Calculated properties

Task: estimate the HSE06 result for Ti6MoWGe4 (titanium molybdenum tungsten germanide) in No. 12.
Answer: enthalpy of formation -0.5 eV per atom

Task: estimate the PBEsol result for Mg3SSe2 in Immm.
Answer: enthalpy of formation -1.3 eV per atom

Task: estimate the LDA result for Cd4PbSeTe4 in No. 44.
Answer: enthalpy of formation -0.3 eV per atom

Q: What does LDA give for Zr2PdN (zirconium palladium nitride) in No. 194 (remark: doubtful: it includes the strain energy of another functional's geometry)?
A: The enthalpy of formation is -1.3 eV per atom.

Task: estimate the HSE06 result for the Ca-Mn-Sn compound CaMnSn in No. 129 (remark: not the ground state).
Answer: enthalpy of formation -0.5 eV per atom

Task: estimate the PET-OMat-S (machine-learned potential) result for Zr2WN3 in P-3m1.
Answer: enthalpy of formation -1.2 eV per atom

Q: What does HSE06 give for Mn3MoS8 (manganese molybdenum sulfide) in No. 166 (remark: doubtful: it includes the strain energy of another functional's geometry)?
A: The enthalpy of formation is -0.5 eV per atom.

Task: estimate the r2SCAN+SOC result for the Ba-Y compound Ba3Y in No. 65.
Answer: enthalpy of formation 0.2 eV per atom

Task: estimate the PBEsol result for Pb4Se3SnTe2 in No. 160.
Answer: enthalpy of formation -0.4 eV per atom

Q: What does LDA give for barium sulfate (BaSO4) in No. 63 (remark: doubtful: it includes the strain energy of another functional's geometry)?
A: The enthalpy of formation is -2.6 eV per atom.
Experimentally, BaSO4 (Pnma) has a formation enthalpy of -1473.2 kJ/mol (298 K).

Task: estimate the RPA@r2SCAN result for LiBa2CuO4 (lithium barium copper oxide) in No. 123.
Answer: enthalpy of formation -2.0 eV per atom

Task: estimate the GAM result for SrRhAs (strontium rhodium arsenide) in No. 194.
Answer: enthalpy of formation -0.5 eV per atom

Task: estimate the SevenNet-l3i5+D3(BJ) (machine-learned potential) result for S2Se4Sn3 in No. 156.
Answer: enthalpy of formation -0.4 eV per atom

Q: What does PET-MAD-S 1.6 (machine-learned potential) give for CaHfF6 in Fm-3m?
A: The enthalpy of formation is -4.1 eV per atom.

Task: estimate the r2SCAN result for MgTlInCl4 in Cm.
Answer: enthalpy of formation -1.5 eV per atom

Q: What does MACE-MPA-0 (machine-learned potential) give for VMoAs2 in P-3m1?
A: The enthalpy of formation is -0.3 eV per atom.

Task: estimate the r2SCAN+rVV10 result for Zr2Sn in I4/mmm.
Answer: enthalpy of formation -0.5 eV per atom

Task: estimate the HSE06 result for YNbN2 in P63/mmc.
Answer: enthalpy of formation -1.6 eV per atom

Task: estimate the MACE-MPA-0 (machine-learned potential) result for LiZrPtIn in F-43m.
Answer: enthalpy of formation -0.8 eV per atom

Task: estimate the HSE06 result for Cd3S5TeZn3 in No. 156 (remark: doubtful: it includes the strain energy of another functional's geometry).
Answer: enthalpy of formation -0.7 eV per atom

Task: estimate the N12 result for the Ti-Co compound Ti2Co in No. 139.
Answer: enthalpy of formation -0.3 eV per atom

Q: What does PBEsol give for Rb2AuH5 (rubidium gold hydride) in No. 107?
A: The enthalpy of formation is -0.2 eV per atom.

Task: estimate the r2SCAN result for NbZn in P21/m.
Answer: enthalpy of formation -0.1 eV per atom

Task: estimate the SCAN+rVV10 result for CdHgS2 in Pmc21.
Answer: enthalpy of formation -0.5 eV per atom

Task: estimate the PET-OMat-S (machine-learned potential) result for CaPb4Se2S3 in C2/m.
Answer: enthalpy of formation -0.9 eV per atom

Task: estimate the vdW-DF-cx result for Sr2Ca2Cd2As2SbP in Cm.
Answer: enthalpy of formation -1.0 eV per atom

Task: estimate the mBEEF result for Sn2PbSiO8 in Imm2 (remark: doubtful: it includes the strain energy of another functional's geometry).
Answer: enthalpy of formation -1.8 eV per atom

Q: What does MS2 give for Na2LiAu3C6 (sodium lithium gold carbide) in No. 155?
A: The enthalpy of formation is 0.4 eV per atom.

Task: estimate the PET-MAD-S 1.6 (machine-learned potential) result for InGaAl3Sb5 in Imm2.
Answer: enthalpy of formation -0.2 eV per atom

Q: What does PET-OMAD-S (machine-learned potential) give for As3BGa2 in No. 156?
A: The enthalpy of formation is 0.0 eV per atom.

Task: estimate the SevenNet-l3i5 (machine-learned potential) result for the Ba-La-Zn-Ga compound BaLaZn2Ga2 in No. 164.
Answer: enthalpy of formation -0.5 eV per atom

Q: What does LDA give for SrYZn in I4/mmm (remark: doubtful: it includes the strain energy of another functional's geometry)?
A: The enthalpy of formation is -0.1 eV per atom.